DFT results

the gas-phase reaction [Zr(SMe)4]2 → 2 Zr(SMe)4 / a collision-limit estimate on PBE0-D3(BJ) (remark: not checked against measurements) / log10 k∞ (s⁻¹), upper bound, 200 °C: 0.9 / log10 k∞ (s⁻¹), upper bound, 300 °C: 4.4 / log10 k∞ (s⁻¹), upper bound, 400 °C: 6.9